Calculated properties

Formula & Space group & System & Method & Remark & Result \\
\hline
GeSi$_{3}$C (11$\bar{2}$0) & R$\bar{3}$m & d$_{slab}$ = 3.6 Å & DFT (r2SCAN) & - & E$_{vac}$ − E$_{F}$ 4.31 eV \\
VW2 & I4/mmm & Mn substituting for V, 1 in 9 & DFT-PBEsol & - & substitutional energy 0.53 eV \\
AlZrTaO6 & P42nm & - & HSEsol & - & calculated widest gap in the density of states around E$_{F}$ 4.319 eV; calculated occupied-unoccupied gap 4.319 eV \\
BeNaAgSnSe4 & I-4 & - & DFT-PBEsol & - & bulk modulus B$_{0}$ 47 GPa \\
In6GaBi2 & - & (001) film, about 8 Å thick (on the ordered crystal's own axes), with Hg for the outermost In & OFR2 & doubtful & density of electronic states g(E) within roughly 0.2 eV on either side of the Fermi level 0.496 states/eV per atom \\
Co3Ni2Ag & P-6m2 & (11-20) surface, 7.6 Å film & DFT (r2SCAN) & - & magnetic moment per atom 1.19 μB/atom \\
HfTi3V6Mo4 & Cm & - & PET-MAD-S 1.6 (machine-learned potential) & - & bulk modulus B$_{0}$ 149 GPa \\
ordered Mg$_{0.25}$Cd$_{0.25}$Zn$_{0.5}$Te (11$\bar{2}$0) & P3m1 & d$_{slab}$ = 6.6 Å & r2SCAN+rVV10 & - & E$_{vac}$ − E$_{CBM}$ 3.30 eV \\
zircon gadolinium orthovanadate (100) & - & d$_{slab}$ = 3.6 Å & PBEsol+SOC & - & maximum spin magnetic moment on a single atom 6.730 Bohr magnetons; maximum absolute local orbital moment 0.021 Bohr magnetons \\
In$_{6}$P$_{4}$AsSb & P3m1 & neutral point defect $\mathrm{Sb_{In}}$ (site 5 of 6), 36-atom cell, chemical potentials of the pure elements & DFT (r2SCAN) & - & E$_{form}$ 2.17 eV \\
Sn2Ge3S2Se3 & Cm & (010) surface, 4.0 Å film & TM & - & calculated minimum vertical band gap 1.187 eV \\
Ga6P5Sb & P3m1 & neutral Sb vacancy, 48-atom cell, from the pure elements & MACE-MPA-0 (machine-learned potential) & - & E$_{form}$ 0.73 eV \\
Y$_{2}$PtCu$_{4}$Ga$_{3}$ & P$\bar{4}$m2 & point defect $\mathrm{Zr_{Y}}$, 1/8 substitution & r2SCAN+SOC & - & density of electronic states g(E) within roughly 0.4 eV on either side of the Fermi level 0.507 states/eV per atom \\
Pd$_{6}$Sn$_{2}$Si & P$\bar{6}$2m & - & vdW-DF-cx & doubtful: it includes the strain energy of another functional's geometry & heat of formation -0.60 eV per atom \\
ordered Ga$_{0.75}$Al$_{0.25}$P & I2$_{1}$2$_{1}$2$_{1}$ & neutral point defect $\mathrm{V_{P}}$ (next to 4 Ga), 32-atom cell, chemical potentials of the pure elements & r2SCAN+D3(BJ) & doubtful: it includes the strain energy of another functional's geometry & E$_{form}$ 4.00 eV \\
CaCuAu3Al8 & C2/m & - & DFT (LDA) & - & density of electronic states g(E) within roughly 0.4 eV on either side of the Fermi level 0.264 states/eV per atom \\
ordered Ta$_{0.6}$Nb$_{0.4}$W & P2/m & neutral point defect $\mathrm{W_{Ta}}$ (next to 1 Nb, 3 Ta and 4 W), supercell of 40 atoms & r2SCAN+SOC & - & density of electronic states g(E) within roughly 0.4 eV on either side of the Fermi level 0.734 states/eV per atom \\
Sr$_{4}$ZnIn$_{3}$ (110) & P4/mmm & d$_{slab}$ = 11.1 Å & DFT-PBEsol & doubtful & density of electronic states g(E) within roughly 0.2 eV on either side of the Fermi level 0.609 states/eV per atom \\
ordered LaHf$_{0.5}$Zr$_{0.5}$Pt (001) & Ibam & d$_{slab}$ = 9.3 Å & DFT (r2SCAN) & - & specific surface energy 1.35 J/m2 \\
CsZnI$_{3}$ (110) & C2/m & d$_{slab}$ = 8.2 Å & hybrid DFT (HSE06) & - & calculated energy band gap 4.49 eV \\
VRu2Ga & Fm-3m & (110) surface, 6.3 Å film & DFT (r2SCAN) & - & average distance from each atom to its closest neighbor 2.506 Å; z$_{max}$ − z$_{min}$ of the slab's atomic positions 4.781 Å; minimum nearest-neighbour distance 2.477 Å \\
PtNi$_{2}$Cu$_{3}$ (010) & Cm & d$_{slab}$ = 3.9 Å & hybrid DFT (HSE06) & doubtful & magnetic moment per atom 0.38 μB/atom \\
Ti$_{2}$AlC (11$\bar{2}$0) & R3m & d$_{slab}$ = 4.5 Å & HISS & doubtful: it includes the strain energy of another functional's geometry & specific surface energy 2.74 J/m2 \\
alpha-Sr$_{2}$VO$_{4}$ & I4/mmm & point defect $\mathrm{In_{V}}$, 1/5 substitution & DFT-PBEsol & - & density of electronic states g(E) within roughly 0.4 eV on either side of the Fermi level 0.251 states/eV per atom; DOS spin polarization near E$_{F}$ 67.01 %; total spin moment m$_{s}$ of the cell 2.771 Bohr magnetons; maximum spin magnetic moment on a single atom 0.529 Bohr magnetons \\
TaCu3 & P4/mmm & Ag substituting for Cu (13-fold site), 1 in 24 & DFT-PBEsol & doubtful: it relaxed to a cell whose proportions differ from the given one's by over 8% & density of electronic states g(E) within roughly 0.4 eV on either side of the Fermi level 0.579 states/eV per atom \\
V$_{2}$CuGa (001) & P2$_{1}$/m & d$_{slab}$ = 8.3 Å & DFT (LDA) & doubtful: it includes the strain energy of another functional's geometry & specific surface energy 1.42 J/m2 \\
CoPt$_{2}$Pd (110) & P4/mmm & d$_{slab}$ = 7.6 Å & DFT (r2SCAN) & - & magnetic moment per atom 0.77 μB/atom \\
BaSn$_{2}$Te$_{3}$ & Pmc2$_{1}$ & neutral point defect $\mathrm{Te_{i}}$, supercell of 24 atoms & DFT (r2SCAN) & - & maximum atomic displacement in the host lattice 1.556 Å \\
ordered BeZnTe$_{0.5}$S$_{1.5}$ & Cm & - & DFT-PBEsol & - & electron effective mass m* 0.22 m₀ \\
iridium(VI) oxide (11$\bar{2}$0) & R$\bar{3}$c & d$_{slab}$ = 12.0 Å & DFT (r2SCAN) & - & average distance from each atom to its closest neighbor 1.848 Å; z$_{max}$ − z$_{min}$ of the slab's atomic positions 12.61 Å; minimum nearest-neighbour distance 1.722 Å \\
Ba3FeTaNbO9 & P3m1 & - & DFT-PBEsol & - & magnetic moment per atom 0.27 μB/atom \\
La2Mn3ZnGe4 & P-4m2 & - & PBEsol+DMFT & - & long-time d-shell moment in the paramagnet (maximum over sites) 3.081 Bohr magnetons; largest equal-time local magnetic moment of any d shell 3.316 Bohr magnetons \\